Calculated properties

Task: estimate the r2SCAN result for a neutral Ru-on-Si antisite (11-fold site) in trigonal Ru2Ni5Ge2Si2 (P3m1, no. 156) (33-atom simulation cell).
Answer: density of states within about 0.4 eV of the Fermi level 0.665 states/eV per atom

Task: estimate the MACE-MPA-0 (machine-learned potential) result for the (11-20) facet of trigonal CoPdNi2 (P3m1, no. 156) (3.9 Å thick film).
Answer: surface energy 1.9 J/m2

Task: estimate the r2SCAN result for monoclinic Ca3LaInSnGe4 (Pm, no. 6).
Answer: volume 25 Å³/atom

Task: estimate the r2SCAN result for CrFeSb4 (P2/m).
Answer: volume 22 Å³/atom

Task: estimate the PBEsol+DMFT result for tetragonal Fe2Rh8Zn2Sn3Pb (I4/mmm, no. 139).
Answer: largest lasting moment of a d shell in the paramagnet 2.887 μB and largest instantaneous moment of a d shell 3.007 μB

Task: estimate the PET-OMat-S (machine-learned potential) result for a Gd dopant on a Nd site in cubic NdPt2 (Fd-3m, no. 227) (on 1 of 8 sublattice sites).
Answer: substitution energy -0.2 eV

Q: What does PBEsol give for Ta2WN3 (P-6m2)?
A: The formation energy is -1.0 eV/atom.

Task: estimate the AM05 result for a neutral Ni-on-Cu antisite in tetragonal Rh3Ni3Cu2Al8 (P4/mmm, no. 123) (32-atom simulation cell).
Answer: density of states within about 0.4 eV of the Fermi level 0.403 states/eV per atom

Task: estimate the r2SCAN+D3(BJ) result for an In dopant on a Pt site in trigonal TiPtSe3Te (P3m1, no. 156) (on 1 of 4 sublattice sites).
Answer: density of states within about 0.4 eV of the Fermi level 0.448 states/eV per atom

Task: estimate the optB88-vdW result for the (11-20) surface of AgInSn (R3m) (6.7 Å film).
Answer: work function 4.2 eV

Task: estimate the mBEEF result for tetragonal Ti4CrN4 (I4/m, no. 87).
Answer: net magnetic moment 0.1 μB/atom

Task: estimate the mBEEF result for Ru substituting for Rh in ScRh2NiB (P4/mmm) (1 in 12) (remark: doubtful: it includes the strain energy of another functional's geometry).
Answer: substitution energy 0.9 eV

Task: estimate the PBEsol result for Pt substituting for Se (site 2 of 2) in GaSe (P-6m2) (1 in 16) (remark: doubtful: it includes the strain energy of another functional's geometry).
Answer: substitution energy 1.7 eV

Task: estimate the HSE06 result for a neutral native Al interstitial in tetragonal YNi2Al2 (I4/mmm, no. 139) (30-atom simulation cell, with respect to the elemental phases) (remark: doubtful: it includes the strain energy of another functional's geometry).
Answer: formation energy 1.9 eV

Q: What does PBEsol give for the (100) facet of tetragonal Sr5Se4Te (I4/m, no. 87) (5.0 Å thick film)?
A: The ionization energy is 4.5 eV.

Q: What does r2SCAN+SOC give for Sc4RuCu2Ga (R-3m)?
A: The density of states within about 0.4 eV of the Fermi level is 0.556 states/eV per atom.

Q: What does PBEsol give for the (11-20) facet of rhombohedral MgBiO3 (R-3, no. 148) (8.4 Å thick film)?
A: The surface energy is 0.9 J/m2.

Task: estimate the vdW-DF-cx result for trigonal Ti4CSb2P (P-3m1, no. 164).
Answer: density of states within about 0.4 eV of the Fermi level 0.626 states/eV per atom

Task: estimate the SOGGA result for the (100) surface of TiSiSb (P4/nmm) (9.0 Å film).
Answer: work function 4.3 eV

Task: estimate the r2SCAN+D3(BJ) result for a P dopant on a S site (site 6 of 6) in trigonal NbSnS3Se (P3m1, no. 156) (on 1 of 18 sublattice sites).
Answer: lattice constant a 3.566 Å, lattice constant c 23.82 Å, mean distance from the doped site to its 3 nearest neighbours 2.453 Å and change in volume per atom -0.118 %

Q: What does LDA give for Nb2VC2 (P4/mbm)?
A: The density of states within about 0.4 eV of the Fermi level is 0.456 states/eV per atom and the energy of mixing from Nb3C2 and V3C2 in the P4/mbm structure is -64.18 meV/atom.

Task: estimate the HSE06 result for rhombohedral MgPb4S2Se3 (R3m, no. 160).
Answer: formation energy -0.7 eV/atom

Q: What does PBEsol give for the (10-10) facet of hexagonal BaAu5 (P6/mmm, no. 191) (4.0 Å thick film)?
A: The surface energy is 1.1 J/m2.

Q: What does HSE06 give for the (010) facet of monoclinic Y4N2S2Se (C2/m, no. 12) (7.6 Å thick film)?
A: The electron affinity is 2.5 eV.